crystal, symmetry, system, method, remark, result
YNi2Si2, I4/mmm, -2% biaxial strain in the (110) plane, DFT-PBEsol, -, electronic DOS in a window of about ±0.2 eV centered on the Fermi energy 0.584 states/eV per atom; energy relative to the unstrained structure 9.130 meV/atom; mean biaxial stress (tension positive) -4.942 GPa
Ag4CaP2, #166, -, DFT-r2SCAN, -, electronic DOS in a window of about ±0.2 eV centered on the Fermi energy 0.074 states/eV per atom
HfZrGeN, #187, -, DFT-PBEsol, -, electronic DOS in a window of about ±0.2 eV centered on the Fermi energy 0.362 states/eV per atom; G_H 83.36 GPa; isotropic Young's modulus in the Voigt–Reuss–Hill (VRH) scheme 215.8 GPa; elastic stiffness c11 248.3 GPa; elastic stiffness c12 118.1 GPa; elastic stiffness c13 143.3 GPa
Gd3ScO, #221, at 1.5 GPa, DFT-PBEsol, not the ground state, electronic DOS in a window of about ±0.2 eV centered on the Fermi energy 0.975 states/eV per atom; spin polarization ratio near the Fermi energy -27.71 %; maximum spin magnetic moment on a single atom 6.941 μ_B
Hf4AsSnN2, P-6m2, on the lattice of Hf4AuSnN2, HISS, -, electronic DOS in a window of about ±0.2 eV centered on the Fermi energy 0.312 states/eV per atom
HfTe, P-6m2, at 2 GPa, DFT-PBEsol, -, electronic DOS in a window of about ±0.2 eV centered on the Fermi energy 0.119 states/eV per atom
YAsTe, #129, -, DFT-PBEsol, -, electronic DOS in a window of about ±0.2 eV centered on the Fermi energy 0.351 states/eV per atom
Cd2SnPbGe2P2As2, P1, -0.8% biaxial strain in the (100) plane, DFT-PBEsol, -, electronic DOS in a window of about ±0.2 eV centered on the Fermi energy 0.118 states/eV per atom; energy relative to the unstrained structure 0.845 meV/atom; mean biaxial stress (tension positive) -0.709 GPa
Rb2CuF5, P4/mmm, -, DFT-PBEsol, not the ground state, electronic DOS in a window of about ±0.2 eV centered on the Fermi energy 0.413 states/eV per atom; spin polarization ratio near the Fermi energy 79.41 %; maximum spin magnetic moment on a single atom 0.579 μ_B
FeSi, Pm-3m, -1% biaxial strain in the (111) plane, DFT-PBEsol, -, electronic DOS in a window of about ±0.2 eV centered on the Fermi energy 0.340 states/eV per atom; energy relative to the unstrained structure 2.451 meV/atom; mean biaxial stress (tension positive) -3.990 GPa
NbAuPd, #67, -, optB88-vdW, -, electronic DOS in a window of about ±0.2 eV centered on the Fermi energy 0.640 states/eV per atom
InGa2B2Bi5, #160, -, WC, -, electronic DOS in a window of about ±0.2 eV centered on the Fermi energy 0.183 states/eV per atom
Mo2Zn, P-3m1, -, DFT-PBEsol, -, electronic DOS in a window of about ±0.2 eV centered on the Fermi energy 0.388 states/eV per atom; mean Fermi velocity ⟨v_F⟩ 5.826 10⁵ m/s; G_H 69.54 GPa; isotropic Young's modulus in the Voigt–Reuss–Hill (VRH) scheme 188.6 GPa; elastic stiffness c11 356.5 GPa; elastic stiffness c12 172.8 GPa
AlCoMoNi, #47, -, PBEsol+SOC, -, electronic DOS in a window of about ±0.2 eV centered on the Fermi energy 1.196 states/eV per atom; maximum spin magnetic moment on a single atom 0.736 μ_B; max. abs. orbital moment on a single atom 0.020 μ_B
NiAlGe, #216, -, N12, -, electronic DOS in a window of about ±0.2 eV centered on the Fermi energy 0.323 states/eV per atom; mean Fermi velocity ⟨v_F⟩ 9.430 10⁵ m/s
Zr2Nb2CN, #156, -, optB86b-vdW, -, electronic DOS in a window of about ±0.2 eV centered on the Fermi energy 0.686 states/eV per atom
ZrAgGa, #187, -, DFT-r2SCAN, -, electronic DOS in a window of about ±0.2 eV centered on the Fermi energy 0.595 states/eV per atom; mean Fermi velocity ⟨v_F⟩ 4.094 10⁵ m/s; free-carrier plasma energy averaged over all directions 4.030 eV; basal-plane Drude plasma energy ħω_p 3.255 eV; intraband plasma frequency ω_p (E ∥ c) 5.248 eV; mean ρ_0 × λ over crystal directions 14.51 10⁻¹⁶ Ω m²
La3GaC, #221, at the lattice parameters of Gd3GaC, DFT-PBEsol, -, electronic DOS in a window of about ±0.2 eV centered on the Fermi energy 0.748 states/eV per atom
PdGe, #198, -, DFT-r2SCAN, -, electronic DOS in a window of about ±0.2 eV centered on the Fermi energy 0.311 states/eV per atom
TaPt3, #221, at the lattice parameters of TaRu3, DFT-PBEsol, -, electronic DOS in a window of about ±0.2 eV centered on the Fermi energy 1.149 states/eV per atom; mean Fermi velocity ⟨v_F⟩ 2.825 10⁵ m/s; free-carrier plasma energy averaged over all directions 4.740 eV; mean ρ_0 × λ over crystal directions 7.313 10⁻¹⁶ Ω m²
MoTi, #221, -, TM, -, electronic DOS in a window of about ±0.2 eV centered on the Fermi energy 1.784 states/eV per atom; mean Fermi velocity ⟨v_F⟩ 4.072 10⁵ m/s
BaMnO2, #63, -, DFT-r2SCAN, -, electronic DOS in a window of about ±0.2 eV centered on the Fermi energy 0.174 states/eV per atom; spin polarization ratio near the Fermi energy -9.88 %; maximum spin magnetic moment on a single atom 3.302 μ_B
Hf2V3Pt, #166, -, DFT-HSE06, -, electronic DOS in a window of about ±0.2 eV centered on the Fermi energy 0.615 states/eV per atom
BaAuSi, #51, -, DFT-HSE06, doubtful, electronic DOS in a window of about ±0.2 eV centered on the Fermi energy 0.272 states/eV per atom
Pt2CuAl, #123, -, DFT-HSE06, -, electronic DOS in a window of about ±0.2 eV centered on the Fermi energy 0.153 states/eV per atom; mean Fermi velocity ⟨v_F⟩ 8.690 10⁵ m/s
ε-TiO, -, "(0001) biaxial strain, ε = +1.5%", GFN1-xTB (tight binding), -, electronic DOS in a window of about ±0.2 eV centered on the Fermi energy 0.958 states/eV per atom; mean biaxial stress (tension positive) 5.161 GPa
AuGaSn, #216, at the lattice parameters of NiGaSn, DFT-PBEsol, -, electronic DOS in a window of about ±0.2 eV centered on the Fermi energy 0.250 states/eV per atom; mean Fermi velocity ⟨v_F⟩ 10.88 10⁵ m/s; free-carrier plasma energy averaged over all directions 6.962 eV; mean ρ_0 × λ over crystal directions 12.13 10⁻¹⁶ Ω m²
TaRu, #129, -, DFT (LDA), -, electronic DOS in a window of about ±0.2 eV centered on the Fermi energy 0.889 states/eV per atom; mean Fermi velocity ⟨v_F⟩ 3.202 10⁵ m/s
AgCu2Al, #187, -, DFT-r2SCAN, -, electronic DOS in a window of about ±0.2 eV centered on the Fermi energy 0.204 states/eV per atom; mean Fermi velocity ⟨v_F⟩ 9.971 10⁵ m/s; G_H 51.11 GPa; isotropic Young's modulus in the Voigt–Reuss–Hill (VRH) scheme 135.2 GPa; elastic stiffness c11 203.3 GPa; elastic stiffness c12 96.89 GPa
Mn5Ge, #164, -, DFT-HSE06, -, electronic DOS in a window of about ±0.2 eV centered on the Fermi energy 0.472 states/eV per atom; spin polarization ratio near the Fermi energy -58.63 %; G_H 29.68 GPa; isotropic Young's modulus in the Voigt–Reuss–Hill (VRH) scheme 76.16 GPa; elastic stiffness c11 134.4 GPa; elastic stiffness c12 29.29 GPa
CuInAg, #11, at the lattice parameters of CuInSn, DFT (LDA), -, electronic DOS in a window of about ±0.2 eV centered on the Fermi energy 0.347 states/eV per atom
Sc3RuAg2, #123, -, DFT-HSE06, -, electronic DOS in a window of about ±0.2 eV centered on the Fermi energy 0.501 states/eV per atom